DFT results

Formula, System, Theory, Mean bond length from Ca to the ligand's phenolic O [Å], Average Ca–OH₂ bond length [Å], Number of hydrogen bonds accepted from the solute by outer-shell water molecules, Number of hydrogen bonds donated to the solute by outer-shell water molecules
[Ca(C₆H₄O₂)(H₂O)₆] (solvent: water), "capped octahedral, singlet, ligand bound by 1 phenolic O; ligand, in any protonation state: catecholate", B3LYP-D4/C-PCM with 12 explicit outer waters, 2.326, 2.452, 7, 5